formula  system  theory  calculated band gap E_g [eV]
ScGeBiTe4  atomically thin sheet  HSE06  1.27